aqueous conversion of [Cu(C2H8N2)(H2O)3]²⁺ (square pyramidal, doublet, ligand bound by 2 amine N) to [Cu(C2H8N2)(H2O)2]²⁺ (square planar, doublet, ligand bound by 2 amine N), balanced by liquid water; ligand, in any protonation state: ethylenediamine by LC-ωPBE-D3(BJ)/SMD//B3LYP-D4 with no outer waters (remark: not checked against measurements) -> ΔG°(25 °C) 10.3 kJ mol⁻¹
aqueous [Fe(C6H5N3)(OH)(H2O)4]²⁺, octahedral, sextet, ligand bound by 1 ring N, protonated at ring N; ligand, in any protonation state: benzotriazole by ωB97M-V/SMD//B3LYP-D4 with 12 explicit outer waters (remark: a structure keeps a stray imaginary mode) -> intrinsic atomic orbital charge summed over the explicit outer waters 0.62 e
V_O in a-In-Zn-O (In:Zn = 1:3), mean over sites by DD-PBE0 (remark: a learned potential made the glass; not checked against measurements; leaves out sites that trap nothing, so probably too deep for the whole film; some of its traps are shallow in r2SCAN, and may ionise in a larger cell) -> transition level (2+/0) below Ec 0.01 eV, EC − ε(+2/0) after any downhill hop in each charge state -0.11 eV, ε(+2/0) below the CBM, with both charge states at the same site 0.16 eV
the reaction RuOF4(g) + 2 H2O(g) → Ru(s) + 3/2 O2(g) + 4 HF(g) by r2SCAN+rVV10//rev-vdW-DF2 (remark: this method missed its lab check, putting depositions too far uphill) -> ΔEel for the reaction 2.58 eV, Gibbs free energy change at 200 °C for gaseous reactants and products each at 1 bar 0.85 eV, Gibbs free energy change at 300 °C for gaseous reactants and products each at 1 bar 0.52 eV, Gibbs free energy change at 400 °C for gaseous reactants and products each at 1 bar 0.19 eV
isolated MgO(210) slab of 16 cation planes built from the B1 (Fm-3m) phase, 2×1 cell, with 4 H2O taken up on each face per 39 Å² cell by r2SCAN on r2SCAN+rVV10 geometries (remark: not checked against measurements; sensitive to the arrangement of H) -> absolute vacuum-level difference between the two surfaces 0.00 eV
reaction Ni(CH2CHCH2)(Cp)* + O* → Ni(cyclo[CCHCHCHCH])(CH2CHCH2)* + OH* on Ni(111) by optB88-vdW//rev-vdW-DF2 (remark: this method puts whole depositions too far uphill) -> surface reaction energy ΔE, each adsorbate in its own cell -1.52 eV
porous organosilicate glass (SiCOH) with two methyl groups to three Si (modelled as Si27C18O45H54), one CO2 molecule, at one cell's lowest site, centred 2.71 Å from the nearest atom of the undisturbed glass, closest contact O to H 2.76 Å, at rest by r2SCAN+rVV10 (remark: the glass is a bond-switching model) -> net Bader charge on the molecule -0.03 e, max. bond length (molecule) 1.169 angstrom, maximum host-atom displacement 0.91 angstrom, strain energy of the glass network 0.02 eV
gas-phase dissociative ionization e⁻ + SiHMeCl2 → SiHMeCl⁺ + Cl + 2 e⁻ by r2SCAN-D4//ωB97X-D3(BJ) (remark: not checked against measurements) -> thermodynamic energy threshold E_thr at 0 K 12.09 eV
one Co atom on a free-standing pristine WS2 monolayer with the trigonal prismatic 1H structure, where it lands, in a periodic sheet of 81 atoms by HSE06+rVV10 on r2SCAN+rVV10 geometries -> highest occupied eigenvalue aligned to the electrostatic vacuum potential on the atom's side -4.96 eV, LUMO energy relative to the vacuum level on the atom's side -3.65 eV
hcp Os (11-25)[1-100] symmetric tilt grain boundary by RPBE (remark: not checked against measurements) -> W_sep 4.73 J/m2
amorphous mixed oxide of indium, gallium and zinc in the atomic proportions 2:1:3, O atom (bonded to 2 In, 1 Ga and 1 Zn; 3.29 Å from the defect) at an O vacancy (charge +2; the missing O was bonded to 2 In and 1 Zn; nearest metals Zn at 2.1 Å, In at 2.2 Å, In at 2.3 Å, In at 3.3 Å and Zn at 3.5 Å) by LAK on r2SCAN geometries (remark: such values missed their lab check; a learned potential made the glass; the sign means little, as η is near 1) -> C_Q(¹⁷O) 3.50 MHz
amorphous In-Zn oxide (In:Zn = 1:2), O atom (bonded to 2 In and 2 Zn at 1.97 to 2.20 Å) (the higher in coupling of 2 such), defect-free, quenched sample 1 by r2SCAN (remark: such values missed their lab check; a learned potential made the glass) -> C_Q(¹⁷O) 2.02 MHz, EFG asymmetry parameter η 0.61
gas-phase reaction CH3C(O)NCH2 → CH3CO + CH2N by a collision-limit estimate on ωB97M-V//PBE0-D3(BJ) with Lindemann falloff (remark: not checked against measurements) -> log10 of the upper limit to the rate constant in s⁻¹ at 300 °C in 100 Pa of N2 -9.2
nitrogen substituting for oxygen in amorphous indium gallium zinc oxide (In:Ga:Zn = 1:1:2), charge +1, as N bonded to an O, with O bonded to Zn at 1.98 Å, Zn at 2.05 Å, and N bonded to Zn at 1.98 Å, Zn at 2.04 Å, In at 2.14 Å by r2SCAN (remark: a learned potential made the glass) -> O-N bond length 1.525 angstrom, highest harmonic wavenumber of the defect with the host atoms frozen 743 cm^-1, Bader effective charge of that O -0.88 e, Bader effective charge of that N -0.86 e
Mg-substituted polar orthorhombic HfO2 with Mg on 3.12% of cation sites and 1.56% of the O sites vacant to compensate it, (111) film at -3% biaxial strain, one quasi-random Hf31MgO63 cell, uniform polarization reversal with oxygen crossing the cation planes, through Pbcm by r2SCAN+rVV10 -> volume per cation at the transition state 31.57 Å3, calculated E_gap (at the transition state) 4.0 eV
amorphous mixed oxide of indium, gallium and zinc in the atomic proportions 4:2:3, Zn atom (bonded to 5 O; 3.73 Å from the defect) at interstitial H (charge +1; as a hydroxyl; nearest metals Zn at 2.3 Å, In at 2.6 Å, In at 2.6 Å, Zn at 2.6 Å and In at 3.0 Å) by r2SCAN (remark: such values missed their lab check; a learned potential made the glass; the structure isn't a minimum in HSE06; includes a lasting rearrangement of the glass) -> zinc-67 quadrupolar coupling C_Q -14.1 MHz, EFG asymmetry parameter η 0.85
F on O's site in amorphous InGaZnO4 of low density (4.75 g/cm³), at an O site originally bonded to Ga at 1.82 Å, In at 2.07 Å, In at 2.17 Å by HSE06 (remark: a learned potential made the glass; not checked against measurements; one site in one model) -> transition level (+/-) below Ec 0.07 eV
c-Si, V_Si-mediated N_Si diffusion, path: the lowest for long-range travel, charge -1 by r2SCAN (remark: it may have changed its form; this method missed its lab check) -> minimum hopping barrier among orientations at ε_biaxial = -2% in the (001) plane 2.779 eV
interstitial H near the interface of HfO2/SiO2 on Si(001), 6.5 Å into the Si from interface 1, the upper (001) face of Si against SiO2, bonded to 2 Si at charge +1, bonded to 1 Si at charge -1 by TASK (remark: one site in one model; its depth differs with its charge; the same calculation in HSE06 missed its lab check) -> defect level (+1/-1) above EV of silicon 0.66 eV
the gas-phase dissociation AsH2(SH) → AsH(SH) + H by PBE0-D3(BJ)//ωB97X-D3(BJ) (remark: not checked against measurements) -> 0 K bond dissociation energy 2.77 eV
Mg/Si co-substituted wurtzite GaN with cation-site fractions of 25% Mg and 25% Si, stress-free, one quasi-random Ga24Mg12Si12N48 cell, single domain by LDA (remark: not checked against measurements) -> piezoelectric stress constant e33 1.15 C/m², piezoelectric stress constant e31 -0.49 C/m², piezoelectric stress constant e15 -0.31 C/m², e31,f -0.83 C/m²
AlAs (F-43m), twinned slab bounded by two (111) twin boundaries three interplanar spacings apart, both faces together, repeated every 59 Å by TASK on r2SCAN geometries (remark: not checked against measurements; a shift away from the gap comes only from the repetition) -> calculated band gap reduction -0.016 eV, VBM shift relative to the perfect crystal 0.018 eV, ΔEc relative to the perfect crystal (positive = higher in energy) 0.034 eV
OH-terminated amorphous SiO2 (4.1 OH nm⁻²), bis(ethylcyclopentadienyl)ruthenium adsorbed on a full inhibitor layer of pivalic acid (bound by tBuCOOH + OH* → C5H9O2* + H2O; 2.8 per nm²), 1.45 nm² cell by HSE06-D3(BJ)//r2SCAN+rVV10 (remark: not checked against measurements; one patch of a glass that a learned potential made; the slab has a lower form) -> non-dissociative adsorption energy (negative if bound) -0.65 eV
perovskite (SrTiO3)_4 containing 1 substitutional Hf at Ti positions, stress-free, space group P1, pseudocubic axes a ≤ b ≤ c, single domain at 0 K and fixed strain by r2SCAN+rVV10 with PBEsol's Born charges and ε∞ (remark: this method missed its lab check; seems to include a switch that may be irreversible; the cell is polar, so this may be a frozen ferroelectric's response; its symmetry isn't settled; omits the quantum motion that keeps real SrTiO3 non-polar) -> effective dielectric constant along the b axis over a ±1 MV/cm field range 152, induced polarisation along the b axis at 1 MV/cm, in the stiffer sense 8.79 μC/cm2, dielectric energy density at 1 MV/cm applied in the less easily polarised sense of the b axis 3.44 J/cm³, field-induced polarization at 1 MV/cm along b in the softer sense 17.86 μC/cm2, charged energy density for a b-axis field of 1 MV/cm with the dielectrically softer polarity 3.75 J/cm³
amorphous Ga-Zn oxide (Ga:Zn = 1:2), H atom (neighbours Ga at 1.69 Å (which has 3 O), Zn at 1.71 Å (3 O); nearest O at 2.73 and 2.81 Å) at an O vacancy holding one H (charge 0; as H on metal; the missing O was bonded to 2 Ga and 1 Zn; nearest metals Zn at 1.6 Å, Ga at 1.8 Å, Zn at 3.0 Å, Ga at 3.0 Å and Zn at 3.4 Å) by LAK on r2SCAN geometries (remark: not checked against measurements; a learned potential made the glass; this form is never the stable one in HSE06) -> isotropic part of the ¹H hyperfine tensor 1.8 MHz, weakest principal hyperfine coupling to the hydrogen-1 nucleus 0.9 MHz, ¹H A-tensor principal value (middle by absolute value) 1.4 MHz, ¹H A-tensor principal value (largest by absolute value) 3.2 MHz
monoclinic (P21/c) HfO2 with La on 12.5% of the cation sites and Ta on 12.5% of the cation sites, stress-free, one quasi-random Hf24La4Ta4O64 cell by r2SCAN -> mean static dielectric constant at fixed strain 21.0, minimum principal value of the static relative permittivity tensor at fixed strain 16.6, median principal value of the static relative permittivity tensor, constant strain 21.9, largest eigenvalue of the static dielectric tensor at fixed strain 24.4
F in place of one Ti atom 1.1 Å below the Si/Ti-terminated Ti5Si3(0001) surface, F relaxes off the site by RPBE on rescaled rev-vdW-DF2 geometries (remark: the same calculation in rev-vdW-DF2 missed its lab check on pure metals; a whole plane shifted sideways, so it may depend on the slab's size; metastable, as the impurity lies over 1 eV lower away from the site) -> E_sub (F from HF(g) − ½H2(g), Ti to Ti(s)) 1.70 eV, segregation energy E_seg with respect to the same type of site at a depth of 3.8 Å (negative if this site is favoured) -2.12 eV
HfF4 + SiH2Cl2 → HfHF3 + SiHCl2F (gas-phase ligand exchange) by ωB97X-D3(BJ) -> reacting Hf-F bond length in reactant 1 1.90 angstrom, first-reactant Mayer bond order for the Hf–F bond that undergoes reaction 0.98, q_Hirshfeld(Hf) in the first reactant 1.07 e, separation between the Si and H atoms of the second reactant's reacting bond 1.47 angstrom, Mayer bond order of the reacting Si-H bond in the second reactant 0.94, q_Hirshfeld(Si) in reactant 2 0.35 e
gas-phase reaction W(NEtMe)6 → W(NEtMe)5 + NEtMe by ωB97M-V//PBE0-D3(BJ) (remark: not checked against measurements) -> bond strength as the dissociation enthalpy at T = 298 K 184.0 kJ mol⁻¹, free energy change ΔG for the reaction at 298 K, 1 bar 108 kJ mol⁻¹, free energy change ΔG for the reaction at 500 K, 1 bar 58 kJ mol⁻¹, free energy change ΔG for the reaction at 700 K, 1 bar 11 kJ mol⁻¹
free-standing (100) film of 5 cation layers cut from body-centred tetragonal (P42/mnm) AlN, indexed on a 5.3 × 5.3 × 3.1 Å cell, bare by r2SCAN+rVV10 (remark: not checked against measurements) -> cation interlayer distance d_1,2, counted from the surface and averaged over the two sides of the slab 2.497 angstrom, cation interlayer distance d_2,3, counted from the surface and averaged over the two sides of the slab 2.603 angstrom
V_O near the a-HfO2/a-InGa3Zn2O8 interface, 0.2 Å into the amorphous HfO2 from interface 1 by r2SCAN (remark: one site in one model; shallow levels aren't counted; includes a wider rearrangement of the stack; a lower structure may be missing) -> stable charge q between the valence and conduction band edges of a-InGa3Zn2O8 2 e
gas-phase reaction e + MoF2Cl → MoFCl + F⁺ + 2e by PBE0-D3(BJ)//ωB97X-D3(BJ) (remark: not checked against measurements) -> thermodynamic energy threshold E_thr at 0 K 22.66 eV